Simulation summary

Within r2SCAN+rVV10, sulvanite-type copper vanadium selenide is found to have a lowest optical phonon frequency ω_opt(Γ) of 75 cm^-1 and a highest zone-centre phonon wavenumber with the longitudinal-optical (LO) correction of 353 cm^-1.